Computed values

monoclinic HfO2 [P21/c], Si on Hf's site next to interstitial H, net spin 1 μB at charge 0 and 0 μB at charge -1 by DD-r2SCAN (remark: one charge is never the lowest (negative U); the host also self-traps holes; such values missed their lab check) → vertical emission energy if radiative (hole capture at charge -1) 0.53 eV, vertical photoionization energy (hole release from charge 0) 5.76 eV